First-principles data

## AuCuSn2 [P1], neutral Sn interstitial, 24-atom cell
r2SCAN+D3(BJ) results
density of states within about 0.4 eV of the Fermi energy: 0.353 states/eV per atom